{"formula": "tungsten (W)", "sg": "Im-3m", "case": "suspended (110)-oriented film, 4.04 nm in thickness,, thickness 18 ML, temperature 300 K, current direction [1-1-1]", "xc": "r2SCAN meta-GGA", "remark": "not checked against measurements", "width-normalised ballistic conductance for a chemical potential shift of -0.2 eV [G₀/nm]": 44.0, "width-normalised ballistic conductance for a chemical potential shift of -0.1 eV [G₀/nm]": 44.3, "width-normalised ballistic conductance for a chemical potential shift of +0.1 eV [G₀/nm]": 49.2, "width-normalised ballistic conductance for a chemical potential shift of +0.2 eV [G₀/nm]": 54.2}
{"formula": "PtAl", "sg": "P213", "case": "free-standing 1.46 nm thick (100) film, 12 atomic layers, both faces Al/Pt-terminated and cut 0.92 Å above the next Al/Pt layer, 300 K, current along the less conductive in-plane <100> axis", "xc": "PBEsol on rescaled r2SCAN geometries", "remark": "not checked against measurements", "width-normalised ballistic conductance for a chemical potential shift of -0.2 eV [G₀/nm]": 4.68, "width-normalised ballistic conductance for a chemical potential shift of -0.1 eV [G₀/nm]": 5.11, "width-normalised ballistic conductance for a chemical potential shift of +0.1 eV [G₀/nm]": 5.09, "width-normalised ballistic conductance for a chemical potential shift of +0.2 eV [G₀/nm]": 6.03}